With PET-OMat-S+D3(BJ) (machine-learned potential), we obtain for a neutral missing molybdenum atom in Mo1 S3 Se1 W1 (space group P3m1, no. 156) (24-site supercell, all Δμ = 0 relative to the elemental phases) a defect formation energy of 5.53 eV.